{"compound": "C2H3N", "space_group": "P21/c", "system": "at 1.5 GPa", "method": "HSE06+D3(BJ)", "computed minimum direct band gap [eV]": 8.107}
{"compound": "FeInO₄", "space_group": "I4₁md", "system": "lattice fixed to that of FeAlO₄", "method": "HSE12s", "computed minimum direct band gap [eV]": 1.747, "highest spin moment of any atom [μ_B]": 2.652}
{"compound": "GdMnSi", "space_group": "P4/nmm", "system": "+1% biaxial strain in the (100) plane", "method": "DFT (PBEsol)", "total magnetic moment per atom [μ_B/atom]": 3.1, "measured": "unstrained GdMnSi (PbFCl type, P4/nmm): saturation moment per atom = 1.7 μB (77 K, magnetisation)"}
{"compound": "PbSi2Ge3", "space_group": "C222", "method": "r2SCAN meta-GGA", "volume per atom [Å³ per atom]": 24}
{"compound": "V₆Cu₃Ag", "space_group": "Amm2", "system": "+2% (100) biaxial strain, out-of-plane dimension fixed", "method": "r2SCAN meta-GGA", "average DOS within approximately ±0.2 eV of the Fermi level [states/eV per atom]": 0.800, "ΔE vs. the undeformed cell [meV per atom]": 12.10, "avg. in-plane stress (+ = tension) [GPa]": 7.188}
{"compound": "MnAl₂Ge", "space_group": "Cmcm", "system": "(010)-plane biaxial strain: -3%", "method": "PBEsol+DMFT", "largest long-lived d-shell local moment in the paramagnetic state [μ_B]": 0.760, "largest instantaneous d-shell moment m_inst [μ_B]": 1.972, "QP mass enhancement": 2.196}
{"compound": "YZrCo₂", "space_group": "P4/mmm", "method": "rev-vdW-DF2+U", "average DOS within approximately ±0.2 eV of the Fermi level [states/eV per atom]": 0.803, "average Fermi velocity [10⁵ m/s]": 3.126, "degree of spin polarisation around EF [%]": -9.14, "highest spin moment of any atom [μ_B]": 0.556}
{"compound": "InGe₂Te₃", "space_group": "Immm", "system": "(001)-plane biaxial strain: +1.5%", "method": "rMS-RPBEl", "average DOS within approximately ±0.2 eV of the Fermi level [states/eV per atom]": 0.381}
{"compound": "ordered Ba₀.₅Sr₀.₅Zn", "space_group": "R3m", "method": "MACE-MPA-0 (machine-learned potential)", "bulk modulus [GPa]": 15}
{"compound": "Mg₃La₄Ag", "space_group": "P4/mmm", "method": "AM05", "remark": "doubtful: it includes the strain energy of another functional's geometry", "E_form [eV atom⁻¹]": -0.1}
{"compound": "Ta₂Mo₅", "space_group": "R3̄m", "system": "(101̄0)-plane biaxial strain: -1%", "method": "r2SCAN meta-GGA", "volume per atom [Å³ per atom]": 16}
{"compound": "Mn₄PdPt", "space_group": "Amm2", "method": "DFT (PBEsol)", "remark": "doubtful", "average DOS within approximately ±0.2 eV of the Fermi level [states/eV per atom]": 1.055, "degree of spin polarisation around EF [%]": 13.46, "highest spin moment of any atom [μ_B]": 2.435}
{"compound": "VAu₃", "space_group": "I4/mmm", "method": "mBEEF", "remark": "not the ground state", "average DOS within approximately ±0.2 eV of the Fermi level [states/eV per atom]": 0.721, "average Fermi velocity [10⁵ m/s]": 3.389, "degree of spin polarisation around EF [%]": 42.76, "highest spin moment of any atom [μ_B]": 2.321}
{"compound": "Hf₃TeS₅", "space_group": "P31m", "method": "rev-vdW-DF2", "wavenumber of the lowest-lying optical phonon at the Brillouin zone centre (negative if imaginary) [1/cm]": 56.47}
{"compound": "VMn₂", "space_group": "Fd3̄m", "method": "MACE-MPA-0 (machine-learned potential)", "longitudinal sound speed in the polycrystalline material [km/s]": 6.312, "polycrystalline shear wave velocity [km/s]": 3.201, "Debye temperature from elastic constants [K]": 469.9}
{"compound": "C₁₈H₁₉Br₂FeN₆O₃S₂", "space_group": "Cc", "method": "RS-DDH", "computed bandgap [eV]": 2.6}